SiO2(101) (α-cristobalite, 4.9 single silanols/nm²), reaction O-H* + SiH2Me2 → O-SiHMe2* + H2 (first ligand exchange), simulation cell of area 1.63 nm²
functional: HSE06-D3(BJ)//r2SCAN+rVV10
remark: not checked against measurements
adsorption energy before reaction (negative if bound): -0.46 eV
reaction energy (from the separated reactants to the separated products): -1.20 eV
reaction energy (from the separated reactants to the adsorbed products, before desorption): -1.27 eV
desorption energy of the gaseous product: 0.07 eV